Simulation summary

| Crystal | Case | Method | Remark | Result |
|---|---|---|---|---|
| stepped silicon (001)-(2×1) surface, rebonded SB edge structure, all other surface sites capped by H | reaction SiH2Cl2(g) → SiHCl2* + H* (dissociative adsorption) at the two atoms of the upper terrace's last dimer (bare Si and bare Si), periodic surface cell, 4.73 nm² | transition-state theory on HSE06-D3(BJ)//r²SCAN+rVV10 | r2SCAN+rVV10 missed its lab check on barriers | log₁₀ of the rate of crossing the barrier from the gas, per free site, in s⁻¹, at p = 1 Torr and T = 400 °C 2.8; log₁₀ of the rate of crossing the barrier from the gas, per free site, in s⁻¹, at p = 1 Torr and T = 600 °C 2.5; log₁₀ of the rate of crossing the barrier from the gas, per free site, in s⁻¹, at p = 1 Torr and T = 800 °C 2.3; log₁₀ of the rate of crossing the barrier from the gas, per free site, in s⁻¹, at p = 1 Torr and T = 1000 °C 2.2; log₁₀ of the first-order rate constant for reaction from the adsorbed state, in s⁻¹, at 400 °C 10.1; log₁₀ of the first-order rate constant for reaction from the adsorbed state, in s⁻¹, at 600 °C 10.4 |
| hydroxylated low-cristobalite SiO2(101) with 4.9 non-geminal silanols per nm² | etch step (*O)3Si(OH) + HI(g) → (*O)3SiI + H2O(g) (HI replacing OH), 1.63 nm^2 surface supercell | transition-state theory on HSE06-D3(BJ)//r²SCAN+rVV10 | r2SCAN+rVV10 missed its lab check on barriers | log10 of the rate per vacant site in s⁻¹ for barrier crossing from the gas phase, 1 Torr and 25 °C -9.7; log10 of the rate per vacant site in s⁻¹ for barrier crossing from the gas phase, 1 Torr and 250 °C -4.7; log10 of the rate per vacant site in s⁻¹ for barrier crossing from the gas phase, 1 Torr and 600 °C -2.0; log10 of the first-order rate constant in s⁻¹ for reaction of the adsorbed reactant at 25 °C -4.7; log10 of the first-order rate constant in s⁻¹ for reaction of the adsorbed reactant at 250 °C 2.5; log10 of the first-order rate constant in s⁻¹ for reaction of the adsorbed reactant at 600 °C 6.4 |
| Ge(111), with one H on each top Ge atom | etch step (*Ge)3GeH + HF(g) → (*Ge)3GeF + H2(g) (HF replacing H), 1.25 nm² cell | transition-state theory on HSE06-D3(BJ)//r²SCAN+rVV10 with a CCSD(T) cluster correction | r2SCAN+rVV10 missed its lab check on barriers | base-10 logarithm of the reaction rate in s⁻¹ per unoccupied site, starting from the gaseous reactant at 1 Torr and 25 °C -23.8; base-10 logarithm of the reaction rate in s⁻¹ per unoccupied site, starting from the gaseous reactant at 1 Torr and 250 °C -12.0; base-10 logarithm of the reaction rate in s⁻¹ per unoccupied site, starting from the gaseous reactant at 1 Torr and 600 °C -5.6 |
| otherwise H-covered Si(001)-2×1 | reaction Ge2H6(g) → GeH3* + GeH3* (dissociative adsorption; GeH3 goes to the Ge atom and GeH3 to the Si atom) at neighbouring atoms of two dimers in one row (bare Si and bare Ge), 2.36 nm² cell | transition-state theory on r²SCAN+rVV10 | this method missed its lab check on barriers | log₁₀ of the rate of crossing the barrier from the gas, per free site, in s⁻¹, at p = 1 Torr and T = 400 °C 0.7; log₁₀ of the rate of crossing the barrier from the gas, per free site, in s⁻¹, at p = 1 Torr and T = 600 °C 0.9; log₁₀ of the rate of crossing the barrier from the gas, per free site, in s⁻¹, at p = 1 Torr and T = 800 °C 1.1; log₁₀ of the rate of crossing the barrier from the gas, per free site, in s⁻¹, at p = 1 Torr and T = 1000 °C 1.2; log₁₀ of the first-order rate constant for reaction from the adsorbed state, in s⁻¹, at 400 °C 8.0; log₁₀ of the first-order rate constant for reaction from the adsorbed state, in s⁻¹, at 600 °C 9.0 |
| clean Si0.75Ge0.25(001)-(2×1) | reaction Si2H6(g) → Si2H5* + H* (dissociative adsorption) at the two atoms of one dimer (bare Si and bare Si), periodic surface cell, 2.41 nm² | transition-state theory on r²SCAN+rVV10 | this method missed its lab check on barriers; one random arrangement of the alloy | log₁₀ of the rate of crossing the barrier from the gas, per free site, in s⁻¹, at p = 1 Torr and T = 400 °C 3.9; log₁₀ of the rate of crossing the barrier from the gas, per free site, in s⁻¹, at p = 1 Torr and T = 600 °C 3.3; log₁₀ of the rate of crossing the barrier from the gas, per free site, in s⁻¹, at p = 1 Torr and T = 800 °C 3.0; log₁₀ of the rate of crossing the barrier from the gas, per free site, in s⁻¹, at p = 1 Torr and T = 1000 °C 2.8; log₁₀ of the first-order rate constant for reaction from the adsorbed state, in s⁻¹, at 400 °C 10.3; log₁₀ of the first-order rate constant for reaction from the adsorbed state, in s⁻¹, at 600 °C 10.6 |
| otherwise hydrogen-covered (0001) face of 4H-SiC with bilayer steps | reaction SiCl3CH3(g) → SiCl2CH3* + Cl* (dissociative adsorption; SiCl2CH3 goes to the C atom and Cl to the Si atom) at an atom of a step's edge and the lower terrace's nearest (bare C and bare Si), periodic surface cell, 2.62 nm² | transition-state theory on rev-vdW-DF2//r²SCAN+rVV10 | r2SCAN+rVV10 missed its lab check on barriers | log₁₀ of the rate of crossing the barrier from the gas, per free site, in s⁻¹, at p = 1 Torr and T = 1100 °C 1.9; log₁₀ of the rate of crossing the barrier from the gas, per free site, in s⁻¹, at p = 1 Torr and T = 1350 °C 1.8; log₁₀ of the rate of crossing the barrier from the gas, per free site, in s⁻¹, at p = 1 Torr and T = 1600 °C 1.7; log₁₀ of the first-order rate constant for reaction from the adsorbed state, in s⁻¹, at 1100 °C 11.5; log₁₀ of the first-order rate constant for reaction from the adsorbed state, in s⁻¹, at 1350 °C 11.6; log₁₀ of the first-order rate constant for reaction from the adsorbed state, in s⁻¹, at 1600 °C 11.6 |
| clean 2×1-reconstructed Si(001) surface with one Sn impurity just beneath the reaction site | reaction PH3(g) → PH2* + H* (dissociative adsorption) at the two atoms of one dimer (bare Si and bare Si), periodic surface cell, 2.36 nm² | transition-state theory on rev-vdW-DF2//r²SCAN+rVV10 | r2SCAN+rVV10 missed its lab check on barriers | log₁₀ of the rate of crossing the barrier from the gas, per free site, in s⁻¹, at p = 1 Torr and T = 400 °C 4.9; log₁₀ of the rate of crossing the barrier from the gas, per free site, in s⁻¹, at p = 1 Torr and T = 600 °C 4.3; log₁₀ of the rate of crossing the barrier from the gas, per free site, in s⁻¹, at p = 1 Torr and T = 800 °C 4.0; log₁₀ of the rate of crossing the barrier from the gas, per free site, in s⁻¹, at p = 1 Torr and T = 1000 °C 3.8 |
| In2O3(111) (bixbyite, Ia-3, fluorinated surface, 3.4 F/nm²) | ligand transfer F* + SiHCl(CH3)2 → Cl* + SiHF(CH3)2, which hands Cl to a top In atom (originally bonded to 3 O and 3 F), 1.78 nm^2 surface supercell | transition-state theory on ωB97M-V//r²SCAN+rVV10 | r2SCAN+rVV10 missed its lab check on barriers | log10 of the rate per vacant site in s⁻¹ for barrier crossing from the gas phase, 1 Torr and 150 °C -3.5; log10 of the rate per vacant site in s⁻¹ for barrier crossing from the gas phase, 1 Torr and 250 °C -2.7; log10 of the rate per vacant site in s⁻¹ for barrier crossing from the gas phase, 1 Torr and 350 °C -2.2; log10 of the first-order rate constant in s⁻¹ for reaction of the adsorbed reactant at 150 °C 2.6; log10 of the first-order rate constant in s⁻¹ for reaction of the adsorbed reactant at 250 °C 4.4; log10 of the first-order rate constant in s⁻¹ for reaction of the adsorbed reactant at 350 °C 5.6 |
| clean 2×1-reconstructed Si(001) surface with one Sb impurity just beneath the reaction site | reaction SiH3CH3(g) → SiH2CH3* + H* (dissociative adsorption) at the two atoms of one dimer (bare Si and bare Si), periodic surface cell, 2.36 nm² | transition-state theory on HSE06-D3(BJ)//r²SCAN+rVV10 | r2SCAN+rVV10 missed its lab check on barriers; its electronic state is in doubt | log₁₀ of the rate of crossing the barrier from the gas, per free site, in s⁻¹, at p = 1 Torr and T = 400 °C 3.9; log₁₀ of the rate of crossing the barrier from the gas, per free site, in s⁻¹, at p = 1 Torr and T = 600 °C 3.4; log₁₀ of the rate of crossing the barrier from the gas, per free site, in s⁻¹, at p = 1 Torr and T = 800 °C 3.2; log₁₀ of the rate of crossing the barrier from the gas, per free site, in s⁻¹, at p = 1 Torr and T = 1000 °C 3.0; log₁₀ of the first-order rate constant for reaction from the adsorbed state, in s⁻¹, at 400 °C 9.5; log₁₀ of the first-order rate constant for reaction from the adsorbed state, in s⁻¹, at 600 °C 10.1 |
| H-terminated GaN(0001) apart from the reaction site | reaction Ga(CH3)3(g) + NH2* → NH(Ga(CH3)2)* + CH4(g) (exchange with a surface group; the two bonds swap partners) at a surface Ga atom, θ(H) = 3/4, H adsorbed on a neighbouring Ga atom, in-plane cell area 1.05 nm² | transition-state theory on ωB97M-V//r²SCAN+rVV10 | not checked against measurements; other bonds change too; the surface rearranged as it relaxed | log₁₀ of the rate of crossing the barrier from the gas, per free site, in s⁻¹, at p = 1 Torr and T = 700 °C -2.0; log₁₀ of the rate of crossing the barrier from the gas, per free site, in s⁻¹, at p = 1 Torr and T = 900 °C -1.5; log₁₀ of the rate of crossing the barrier from the gas, per free site, in s⁻¹, at p = 1 Torr and T = 1100 °C -1.2 |
| otherwise H-covered diamond(111) | reaction H(g) + CH3* → CH2* + H2(g) (abstraction by a radical) at a surface C atom, a neighbouring C bears H, 0.88 nm² cell | transition-state theory on HSE06-D3(BJ)//r²SCAN+rVV10 with a CCSD(T) cluster correction | r2SCAN+rVV10 missed its lab check on barriers | log₁₀ of the rate of crossing the barrier from the gas, per free site, in s⁻¹, at p = 1 Torr and T = 700 °C 2.7; log₁₀ of the rate of crossing the barrier from the gas, per free site, in s⁻¹, at p = 1 Torr and T = 900 °C 3.1; log₁₀ of the rate of crossing the barrier from the gas, per free site, in s⁻¹, at p = 1 Torr and T = 1100 °C 3.4 |
| β-phase Si3N4 (0001) surface functionalized with OH at 6.0 groups/nm² and NH at 6.0 groups/nm² | etch step (*N)2(*NH)SiF + HF(g) → (*N)2SiF2···*NH2 (HF adding across the Si-N back bond (to *NH), with a neighbouring group of the surface as the proton's relay), supercell cross-section 1.50 nm² | transition-state theory on HSE06-D3(BJ)//r²SCAN+rVV10 with a ωB97M-V cluster correction | r2SCAN+rVV10 missed its lab check on barriers; the surface is metastable, as it has a lower form | base-10 logarithm of the reaction rate in s⁻¹ per unoccupied site, starting from the gaseous reactant at 1 Torr and 25 °C -11.9; base-10 logarithm of the reaction rate in s⁻¹ per unoccupied site, starting from the gaseous reactant at 1 Torr and 250 °C -6.0; base-10 logarithm of the reaction rate in s⁻¹ per unoccupied site, starting from the gaseous reactant at 1 Torr and 600 °C -2.8; base-10 logarithm of the first-order rate constant in s⁻¹ for reaction of the adsorbed reactant at 25 °C -9.6; base-10 logarithm of the first-order rate constant in s⁻¹ for reaction of the adsorbed reactant at 250 °C -0.3; base-10 logarithm of the first-order rate constant in s⁻¹ for reaction of the adsorbed reactant at 600 °C 4.5 |
| hydroxylated monoclinic ZrO2(-111), with 4.5 bridging OH per nm² | reaction O-Hf(NEtMe)3* + H2O → O-Hf(NEtMe)2(OH)* + HNEtMe (co-reactant's ligand exchange; following O-H* + Hf(NEtMe)4 → O-Hf(NEtMe)3* + HNEtMe; the grafted Hf is bonded to two O of the surface), 1.33 nm² cell | transition-state theory on HSE06-D3(BJ)//r²SCAN+rVV10 | r2SCAN+rVV10 missed its lab check on barriers; a higher saddle may lie on the way; the barrier may be largely the molecule's release from another site | log₁₀ of the rate of crossing the barrier from the gas, per free site, in s⁻¹, at p = 1 Torr and T = 300 °C 2.3; log₁₀ of the rate of crossing the barrier from the gas, per free site, in s⁻¹, at p = 1 Torr and T = 400 °C 2.2; log₁₀ of the first-order rate constant for reaction from the adsorbed state, in s⁻¹, at 100 °C -1.6; log₁₀ of the first-order rate constant for reaction from the adsorbed state, in s⁻¹, at 200 °C 1.5; log₁₀ of the first-order rate constant for reaction from the adsorbed state, in s⁻¹, at 300 °C 3.4; log₁₀ of the first-order rate constant for reaction from the adsorbed state, in s⁻¹, at 400 °C 4.8 |
| HfF4(100) with one added HfF4 unit | ligand transfer F* + SiCl4 → Cl* + SiFCl3, which hands Cl to the added Hf atom (originally bonded to 6 F), 1.52 nm^2 surface supercell | transition-state theory on ωB97M-V//r²SCAN+rVV10 | r2SCAN+rVV10 missed its lab check on barriers | log10 of the rate per vacant site in s⁻¹ for barrier crossing from the gas phase, 1 Torr and 150 °C -1.8; log10 of the rate per vacant site in s⁻¹ for barrier crossing from the gas phase, 1 Torr and 250 °C -1.4; log10 of the rate per vacant site in s⁻¹ for barrier crossing from the gas phase, 1 Torr and 350 °C -1.2; log10 of the first-order rate constant in s⁻¹ for reaction of the adsorbed reactant at 150 °C 2.7; log10 of the first-order rate constant in s⁻¹ for reaction of the adsorbed reactant at 250 °C 4.3; log10 of the first-order rate constant in s⁻¹ for reaction of the adsorbed reactant at 350 °C 5.4 |